Computed values

- Zr3Nb4N8 in R3m: DFT (r2SCAN) atomic volume 12 Å^3/atom
- 2H-WS2 in P63/mmc, scheme: MBD-FI, parts: layers: HSE06+TS (on r²SCAN+D4's structures) HSE06+TS exfoliation energy 34.3 meV Å⁻²
- Al3NiSiN5 in P21: DFT (r2SCAN) net magnetization 0.0 μB/atom
- PdSc2O4 in P21/c: DFT (r2SCAN) ρ_calc 5.34 g cm⁻³, formation energy with respect to competing phases 69 meV per atom, cohesive energy per atom 6.21 eV atom⁻¹
- Mn3CuLa4P3O4Te in P4/nmm: hybrid DFT (HSE06) calculated smallest valence-to-conduction band separation at the same k-point 1.28 eV
- Li16FeTi6NbSi8O41 in Pm: DFT (r2SCAN) bulk modulus 108 GPa
- CaNb2S6 in P1: DFT (r2SCAN) formation energy per atom -1.3 eV atom⁻¹
- RhInSrO4 in P21/m: DFT (r2SCAN) atomic volume 14 Å^3/atom
- SrPrTc2O5N in I222: hybrid DFT (HSE06) (remark: 4f levels left out) calculated smallest valence-to-conduction band separation at the same k-point 1.55 eV
- InFeCdO4 in Imma: r²SCAN+U largest atomic magnetic moment 4.03 μB, net magnetization 0.00 T, FM stabilisation energy against the most favourable competing order -11 meV per magnetic atom
- ZrCa2O3 in P4/mmm: DFT (r2SCAN) ρ_calc 3.80 g cm⁻³, formation energy with respect to competing phases 188 meV per atom, cohesive energy per atom 6.00 eV atom⁻¹, DOS at EF 0.20 per eV per atom
- BN in F-43m: hybrid DFT (HSE06) calculated band gap 5.8 eV; vs measured: band gap = 6.2 eV (cubic, indirect)